Within G0W0@r2SCAN (with r2SCAN's spin-orbit coupling added), Sr$_{3}$SbBO$_{3}$ (#194) is found to have a computed least direct gap by G0W0 with spin-orbit coupling of 3.63 eV and a computed excess of the least direct gap over the band gap by G0W0 with spin-orbit coupling of 0.05 eV. Within G0W0@r2SCAN (with r2SCAN's spin-orbit coupling added), RbSn3As3 (Pnma) is found to have a computed least direct gap by G0W0 with spin-orbit coupling of 1.29 eV and a computed excess of the least direct gap over the band gap by G0W0 with spin-orbit coupling of 0.18 eV.